DFT results

Calculations on NbW₄Mo in C2/m, monoclinic with DFT-r2SCAN yield a plasma energy ħω_p of 6.83 eV, a root-mean-square Fermi velocity of 8.75 ×10⁵ m/s, a figure of merit ρ0λ of 9.61 ×10⁻¹⁶ Ω m², a smallest intraband plasma frequency of 6.64 eV, a largest principal plasma frequency of 6.93 eV and a resistivity × MFP along the best axis of 9.34 ×10⁻¹⁶ Ω m².
Calculations on YNiTe₂ in P2/m, monoclinic with r2SCAN+rVV10 yield a plasma energy ħω_p of 2.39 eV, a root-mean-square Fermi velocity of 3.74 ×10⁵ m/s, a figure of merit ρ0λ of 35.3 ×10⁻¹⁶ Ω m², a smallest intraband plasma frequency of 2.19 eV, a largest principal plasma frequency of 2.64 eV and a resistivity × MFP along the best axis of 30.5 ×10⁻¹⁶ Ω m².
Calculations on Dy3InN in Pm-3m with DFT-r2SCAN yield a plasma energy ħω_p of 3.29 eV, a root-mean-square Fermi velocity of 5.04 ×10⁵ m/s and a figure of merit ρ0λ of 22.9 ×10⁻¹⁶ Ω m².
With DFT-r2SCAN, we obtain for LaMgAu4Sn2 in R-3m a plasma energy ħω_p of 4.27 eV, a root-mean-square Fermi velocity of 6.96 ×10⁵ m/s, a figure of merit ρ0λ of 20.2 ×10⁻¹⁶ Ω m², a smallest intraband plasma frequency of 3.59 eV, a largest principal plasma frequency of 4.57 eV and a resistivity × MFP along the best axis of 17.9 ×10⁻¹⁶ Ω m².
With DFT-r2SCAN, we obtain for Rh₃Bi₂Te₂ in P2₁/c, monoclinic a plasma energy ħω_p of 2.48 eV, a root-mean-square Fermi velocity of 2.62 ×10⁵ m/s, a figure of merit ρ0λ of 23.4 ×10⁻¹⁶ Ω m², a smallest intraband plasma frequency of 2.11 eV, a largest principal plasma frequency of 2.96 eV and a resistivity × MFP along the best axis of 17.8 ×10⁻¹⁶ Ω m².
With DFT-r2SCAN, we obtain for Ru₂TaSi in I4/mmm, tetragonal a plasma energy ħω_p of 4.43 eV, a root-mean-square Fermi velocity of 5.39 ×10⁵ m/s, a figure of merit ρ0λ of 13.6 ×10⁻¹⁶ Ω m², a smallest intraband plasma frequency of 2.45 eV, a largest principal plasma frequency of 6.86 eV and a resistivity × MFP along the best axis of 5.59 ×10⁻¹⁶ Ω m².
With r2SCAN+rVV10, we obtain for cubic antiperovskite Ba₃SnN a plasma energy ħω_p of 2.85 eV, a root-mean-square Fermi velocity of 2.95 ×10⁵ m/s, a figure of merit ρ0λ of 19.8 ×10⁻¹⁶ Ω m² and a current spin polarisation P of -63 %.
Calculations on Ba₂Se in P-3m1, trigonal with r2SCAN+rVV10 yield a plasma energy ħω_p of 1.14 eV, a root-mean-square Fermi velocity of 1.89 ×10⁵ m/s, a figure of merit ρ0λ of 76.0 ×10⁻¹⁶ Ω m², a smallest intraband plasma frequency of 0.93 eV, a largest principal plasma frequency of 1.23 eV and a resistivity × MFP along the best axis of 66.0 ×10⁻¹⁶ Ω m².
With DFT-r2SCAN, we obtain for FeNi15Cu4 in P4/mmm a plasma energy ħω_p of 5.41 eV, a root-mean-square Fermi velocity of 4.10 ×10⁵ m/s, a figure of merit ρ0λ of 9.34 ×10⁻¹⁶ Ω m², a smallest intraband plasma frequency of 5.38 eV, a largest principal plasma frequency of 5.42 eV and a resistivity × MFP along the best axis of 8.96 ×10⁻¹⁶ Ω m².
Calculations on PrRh6Ge4 in P-6m2 with DFT-r2SCAN yield a plasma energy ħω_p of 3.14 eV, a root-mean-square Fermi velocity of 4.11 ×10⁵ m/s, a figure of merit ρ0λ of 22.6 ×10⁻¹⁶ Ω m², a smallest intraband plasma frequency of 2.89 eV, a largest principal plasma frequency of 3.59 eV and a resistivity × MFP along the best axis of 18.2 ×10⁻¹⁶ Ω m².
Calculations on AcFePH in P4/nmm with DFT-r2SCAN yield a plasma energy ħω_p of 1.20 eV, a root-mean-square Fermi velocity of 3.12 ×10⁵ m/s, a figure of merit ρ0λ of 113 ×10⁻¹⁶ Ω m², a smallest intraband plasma frequency of 1.03 eV, a largest principal plasma frequency of 1.27 eV and a resistivity × MFP along the best axis of 96.0 ×10⁻¹⁶ Ω m².
Calculations on CaLa3Ni in C2/m with DFT-r2SCAN yield a plasma energy ħω_p of 1.66 eV, a root-mean-square Fermi velocity of 2.08 ×10⁵ m/s, a figure of merit ρ0λ of 40.0 ×10⁻¹⁶ Ω m², a smallest intraband plasma frequency of 1.32 eV, a largest principal plasma frequency of 1.83 eV and a resistivity × MFP along the best axis of 34.1 ×10⁻¹⁶ Ω m².
Calculations on FeNi₅Pt₆ in Immm, orthorhombic with DFT-r2SCAN yield a plasma energy ħω_p of 5.66 eV, a root-mean-square Fermi velocity of 4.23 ×10⁵ m/s, a figure of merit ρ0λ of 8.88 ×10⁻¹⁶ Ω m², a smallest intraband plasma frequency of 5.30 eV, a largest principal plasma frequency of 5.87 eV and a resistivity × MFP along the best axis of 8.38 ×10⁻¹⁶ Ω m².
Calculations on Ba3Au2 in R-3m with r2SCAN+rVV10 yield a plasma energy ħω_p of 1.72 eV, a root-mean-square Fermi velocity of 3.45 ×10⁵ m/s, a figure of merit ρ0λ of 63.2 ×10⁻¹⁶ Ω m², a smallest intraband plasma frequency of 1.40 eV, a largest principal plasma frequency of 2.22 eV and a resistivity × MFP along the best axis of 42.9 ×10⁻¹⁶ Ω m².
With DFT-r2SCAN, we obtain for PrCr₂Si₂C in P4/mmm, tetragonal a plasma energy ħω_p of 2.23 eV, a root-mean-square Fermi velocity of 2.50 ×10⁵ m/s, a figure of merit ρ0λ of 28.6 ×10⁻¹⁶ Ω m², a smallest intraband plasma frequency of 2.08 eV, a largest principal plasma frequency of 2.30 eV and a resistivity × MFP along the best axis of 25.0 ×10⁻¹⁶ Ω m².
With r2SCAN+U+rVV10, we obtain for LiCr3Cl8 in R-3m a plasma energy ħω_p of 0.82 eV, a root-mean-square Fermi velocity of 0.78 ×10⁵ m/s, a figure of merit ρ0λ of 61.4 ×10⁻¹⁶ Ω m², a smallest intraband plasma frequency of 0.50 eV, a largest principal plasma frequency of 0.94 eV and a resistivity × MFP along the best axis of 47.5 ×10⁻¹⁶ Ω m².
With DFT-r2SCAN, we obtain for Zr2Rh3Cu4 in C2/m a plasma energy ħω_p of 3.33 eV, a root-mean-square Fermi velocity of 3.31 ×10⁵ m/s, a figure of merit ρ0λ of 16.3 ×10⁻¹⁶ Ω m², a smallest intraband plasma frequency of 3.22 eV, a largest principal plasma frequency of 3.47 eV and a resistivity × MFP along the best axis of 15.9 ×10⁻¹⁶ Ω m².
With DFT-r2SCAN, we obtain for V₁₂FeSi₃ in Pmmm, orthorhombic a plasma energy ħω_p of 2.33 eV, a root-mean-square Fermi velocity of 1.74 ×10⁵ m/s, a figure of merit ρ0λ of 17.3 ×10⁻¹⁶ Ω m², a smallest intraband plasma frequency of 2.30 eV, a largest principal plasma frequency of 2.40 eV and a resistivity × MFP along the best axis of 16.2 ×10⁻¹⁶ Ω m².
Calculations on Zn₇Ga in I4/mmm, tetragonal with DFT-r2SCAN yield a plasma energy ħω_p of 10.99 eV, a root-mean-square Fermi velocity of 15.5 ×10⁵ m/s, a figure of merit ρ0λ of 6.40 ×10⁻¹⁶ Ω m², a smallest intraband plasma frequency of 10.82 eV, a largest principal plasma frequency of 11.08 eV and a resistivity × MFP along the best axis of 6.34 ×10⁻¹⁶ Ω m².
With DFT-r2SCAN, we obtain for Ta2Co3Rh3 in Pmmm a plasma energy ħω_p of 3.92 eV, a root-mean-square Fermi velocity of 3.83 ×10⁵ m/s, a figure of merit ρ0λ of 13.8 ×10⁻¹⁶ Ω m², a smallest intraband plasma frequency of 3.17 eV, a largest principal plasma frequency of 4.27 eV and a resistivity × MFP along the best axis of 11.4 ×10⁻¹⁶ Ω m².
With DFT-r2SCAN, we obtain for CaLa₂GeN in P4/mmm, tetragonal a plasma energy ħω_p of 3.35 eV, a root-mean-square Fermi velocity of 4.89 ×10⁵ m/s, a figure of merit ρ0λ of 22.0 ×10⁻¹⁶ Ω m², a smallest intraband plasma frequency of 3.18 eV, a largest principal plasma frequency of 3.43 eV and a resistivity × MFP along the best axis of 20.8 ×10⁻¹⁶ Ω m².
Calculations on AgInGaBi in F-43m, cubic with DFT-r2SCAN yield a plasma energy ħω_p of 4.38 eV, a root-mean-square Fermi velocity of 9.14 ×10⁵ m/s and a figure of merit ρ0λ of 25.7 ×10⁻¹⁶ Ω m².
With DFT-r2SCAN, we obtain for La₃MgCu₃ in Cmcm, orthorhombic a plasma energy ħω_p of 2.70 eV, a root-mean-square Fermi velocity of 3.04 ×10⁵ m/s, a figure of merit ρ0λ of 22.4 ×10⁻¹⁶ Ω m², a smallest intraband plasma frequency of 2.43 eV, a largest principal plasma frequency of 3.05 eV and a resistivity × MFP along the best axis of 18.8 ×10⁻¹⁶ Ω m².
With DFT-r2SCAN, we obtain for Ba₆Rh₂Te in P-31m, trigonal a plasma energy ħω_p of 1.68 eV, a root-mean-square Fermi velocity of 2.80 ×10⁵ m/s, a figure of merit ρ0λ of 52.1 ×10⁻¹⁶ Ω m², a smallest intraband plasma frequency of 1.58 eV, a largest principal plasma frequency of 1.87 eV and a resistivity × MFP along the best axis of 38.7 ×10⁻¹⁶ Ω m².